Calculated properties

[r2SCAN] Sr6Ga2O8NH2F (space group No. 5): mass density = 5.06 g/cm^3, energy above the convex hull of competing phases = 44 meV per atom, energy of cohesion = 4.95 eV per atom